cubic La₂ZnSi (Fm3̄m, cubic) | r²SCAN+D3(BJ) | volume per atom 25 A^3/atom
GaAl2As2Sb (I-4m2) | PBEsol | v_t (polycrystal) 2.847 km/s | Debye temperature Θ_D from the average sound velocity 322.9 K